Computed values

zinc-blende ZnS (space group F-43m), point defect Ta_i; HSE06 (remark: a lower state may be missing; this method missed its lab check on levels); emission bandwidth at 300 K for hole capture by a center of charge +1 0.43 eV